Simulation summary

HfMnCoAl [P4/nmm] by r²SCAN => net moment 0.4 μB/atom
VSn4 [Cmmm] by r²SCAN => volume 25 Å³/atom
Mn3Fe9O16 [P-4m2] by r²SCAN+U => largest atomic moment 3.99 μB, magnetisation 0.79 T, lead of parallel spins over the best other order -154 meV per magnetic atom
Ag2HfTiO5 [P1] by r²SCAN => volume 14 Å³/atom
Sc4TiMn2Ni [R-3m] by r²SCAN => calculated band gap 0.0 eV
Mn2Pd3S6 [R-3m] by r²SCAN => bulk modulus 46 GPa
Ga2SiTe5 [Imm2] by r²SCAN+rVV10 => volume 31 Å³/atom
AlGeSe [R-3m] by DD-r²SCANH with spin-orbit coupling => calculated band gap 1.6 eV
Co2PdZn2 [P4/mmm] by r²SCAN+DMFT at 600 K with a fixed double counting, paramagnetic => paramagnet's gap by DMFT 0.0 eV, largest instantaneous local moment along one axis by DMFT 1.50 μB, paramagnet's largest lasting local moment along one axis by DMFT 0.71 μB
ZnRu2O5 [Cc] by r²SCAN => energy of formation -1.2 eV/atom
Sr3O2(SO4) [Cmc21] by r²SCAN => energy of formation -2.5 eV/atom
Cs2MnTe2 [Ibam] by r²SCAN+rVV10 => net moment 0.0 μB/atom